Computed values

* SrPtAuAl5(100) surface (Imm2, no. 44), 10.3 Å thick film: vdW-DF2 density of states within about 0.2 eV of the Fermi energy 0.421 states/eV per atom
* Cu8Sn (I4/mmm, no. 139): DFT-PBEsol (remark: doubtful) density of states within about 0.2 eV of the Fermi energy 0.277 states/eV per atom
* Ag8Ge(100) surface (I4/mmm, no. 139), 17.2 Å thick film: DFT-HSE06 density of states within about 0.2 eV of the Fermi energy 0.258 states/eV per atom
* Sc4FeCo3, (100) film, ~9 Å thick ({110} of the parent cubic lattice), outermost Co replaced by Ni: DFT-r2SCAN density of states within about 0.2 eV of the Fermi energy 0.683 states/eV per atom, near-EF spin polarization -32.63 %, largest atomic spin magnetic moment 2.428 Bohr magnetons